Simulation summary

## ScNiAl [P4122]
r2SCAN meta-GGA results
bulk modulus: 122 GPa

## LaPtSi (lanthanum platinum silicide) [No. 109]
r2SCAN meta-GGA results
bulk modulus: 115 GPa